First-principles data

| crystal | symmetry | case | method | remark | result |
|---|---|---|---|---|---|
| α-Al2O3 | R-3c | Zn on Al's site next to Zn on Al's site, charge -1, spin 1/2, about C1 symmetry, nucleus: O with 3 Al at 1.82 to 1.95 Å and 1 Zn at 2.15 Å, 2.78 Å from the atom with the most spin | DD-PBE0 on HSE06 geometries | HSE06, which gave the structure, may spread the hole too far; the sign means little, as η is near 1 | ¹⁷O nuclear quadrupole coupling e²Qq/h 1.39 MHz |
| monoclinic HfO2 | P21/c | La on Hf's site next to Zr on Hf's site, charge +2, spin 3/2, about C1 symmetry, nucleus: O with 1 Zr at 2.10 Å, 2 Hf at 2.10 to 2.24 Å and 1 O at 2.31 Å, 8.02 Å from the atom with the most spin | r2SCAN on HSE06 geometries | - | ¹⁷O nuclear quadrupole coupling e²Qq/h -6.35 MHz; spin density integrated over the atom's Voronoi cell 0.403 electrons |
| monoclinic zirconium oxide | P21/c | (Al_Zr + Y_Zr) complex, charge -1, spin 1/2, about C1 symmetry, nucleus: O with 3 Zr at 2.11 to 2.17 Å and 1 O at 2.18 Å, 2.18 Å from the atom with the most spin | r2SCAN on HSE06 geometries | this charge is never the stable one | ¹⁷O nuclear quadrupole coupling e²Qq/h -5.61 MHz; spin density integrated over the atom's Voronoi cell 0.409 electrons |
| hafnium zirconate (HfZrO4) | Pc | (Al_Zr + W_Hf) complex, polar orthorhombic phase, Hf and Zr in alternate (001) planes, charge +2, spin 1/2, about C1 symmetry, nucleus: O with 1 Al at 1.93 Å, 1 Hf at 2.28 Å and 1 Zr at 2.53 Å, with the most spin | r2SCAN on HSE06 geometries | - | ¹⁷O nuclear quadrupole coupling e²Qq/h -11.2 MHz; spin density integrated over the atom's Voronoi cell 0.703 electrons |
| β-Ga2O3 | C2/m | Bi on Ga's site, charge +1, spin 1/2, on the Ga site with 6 O at a mean 2.00 Å, about Cs symmetry, nucleus: O with 3 Ga at 1.89 to 2.13 Å and 1 Bi at 2.20 Å, 2.2 Å from the atom with the most spin | hybrid DFT (HSE06) | the sign means little, as η is near 1 | ¹⁷O nuclear quadrupole coupling e²Qq/h -1.85 MHz; asymmetry parameter η 0.93 |